Computed values

Compound	Space group	System	Theory	Result
In3Ga2As2P3	R3m	-	SevenNet-0 (machine-learned potential)	c44 19.62 GPa; Poisson's ratio (Hill) 0.317; HV (empirical estimate) 3.306 GPa; polycrystalline P-wave velocity 4.143 km/s; polycrystalline transverse sound velocity 2.146 km/s; ΘD (elastic) 243.4 K
YZrCu2	Amm2	on the lattice of YZrPd2	DFT (PBEsol)	calculated VBM–CBM gap 0.00 eV
PbMg3TeSSe2	Cm	-	WC	electron effective mass 0.39 mₑ
BaSrPdZn	R3m	-	optB86b-vdW	DOS near EF (about ±0.2 eV) 0.735 states/eV per atom
NiAlP	F-43m	-	WC	DOS near EF (about ±0.2 eV) 0.185 states/eV per atom; mean carrier speed at the Fermi energy 4.880 10⁵ m/s
ordered PbSe0.75Te0.25	Cmmm	-	DFT (r2SCAN)	formation energy from the elements -0.63 eV atom⁻¹
ordered K0.5Na0.5InI0.5Br1.5	Pm	-	PET-OMAD-S (machine-learned potential)	Voigt–Reuss–Hill shear modulus 6.36 GPa; VRH Young's modulus 16.98 GPa; Γ-point frequency of the computational cell's topmost phonon branch 140.2 cm⁻¹; E_mix (ref. KNaIn2I4 and KNaIn2Br4, both P2/m) 0.922 meV atom⁻¹; Poisson's ratio (Hill) 0.334; polycrystalline P-wave velocity 2.530 km/s
In4NP2Sb	P-4m2	-	DFT (PBEsol)	incompressibility 68 GPa